Calculated properties

Task: estimate the r²SCAN result for K3BaMgSn in Cmcm.
Answer: mass per unit volume 1.97 g/cm^3, formation energy with respect to competing phases 44 meV atom⁻¹, cohesive energy Ec 1.90 eV/atom and Fermi-level density of states 0.50 per eV per atom

Task: estimate the r2SCAN+rVV10 with independent particles and HSE06's gap result for MoMg2Te2Cl4 in P3m1, No. 156.
Answer: ion-clamped dielectric constant within the independent-particle approximation (IPA) 7.14, polarization anisotropy of the absorption onset 1.06 eV, theoretical maximum solar cell efficiency for a film 500 nm thick 33.5 % and linear absorption coefficient at a wavelength of 589 nm 13.62 per μm

Q: What does r²SCAN give for Cd4Pd5Si in P4/mmm, No. 123?
A: The net magnetization is 0.00 Bohr magnetons per atom.

Q: What does HSE06 give for Be2GeO4 in P-1?
A: The calculated minimum direct energy gap is 5.65 eV, the mass per unit volume is 3.89 g/cm^3 and the formation energy with respect to competing phases is 44 meV atom⁻¹.
Experimentally, Be2GeO4 (R-3) has a density of 3.868 g/cm³.

Task: estimate the r²SCAN result for Tl2AcRa in Fm-3m, No. 225.
Answer: cell volume per atom 38.4 Å^3/atom

Q: What does HSE06+D3 give for Li2NH2Br in Cmm2, No. 35?
A: The calculated minimum direct energy gap is 5.41 eV, the mass per unit volume is 2.56 g/cm^3 and the formation energy with respect to competing phases is 53 meV atom⁻¹.

Task: estimate the r2SCAN, of the electrons alone result for demicheleite-(Br) (bismuth sulfobromide).
Answer: linear birefringence 0.476 and real part of the refractive index 2.741

Task: estimate the r²SCAN result for Li3NaCsCl5 in Pm, No. 6.
Answer: cell volume per atom 24.8 Å^3/atom